Computed values

r2SCAN gives TiNbO<sub>4</sub> (001) [Cm] (Nb termination above O) a work function of 3.03 eV.
r2SCAN with HSE06 band edges predicts that a S dopant on a P site in tetragonal cadmium diphosphide (8b position, fractional coordinates 0.02, 0.02, 0.63) has a 0–0 transition energy for hole capture starting from charge state 0 of 1.50 eV, a lattice reorganization energy λ (h⁺ capture, initial q = 0) of 0.75 eV, an average phonon energy for hole capture in charge state 0 of 18 meV, a lower limit on the Huang–Rhys factor for hole capture by a center of charge 0 of 41.2, a classical barrier for nonradiative hole capture in charge state 0 of 0.19 eV and a luminescence band maximum for radiative capture of a hole by the defect with charge 0 of 0.75 eV.
r2SCAN+rVV10 with HSE06 band edges predicts that a Sb vacancy in CdSbP [C2] (optimal growth conditions for forming the defect) has an E<sub>form</sub> at the VBM (q = +1) of 0.87 eV, an E<sub>form</sub> at the VBM (q = 0) of 1.58 eV and an E<sub>form</sub> at the VBM (q = -1) of 2.45 eV.
r2SCAN+rVV10 gives a random alloy of As2Te0.333Se2.667 [C2/m] an average volume per atom of 24.9 Å³/atom.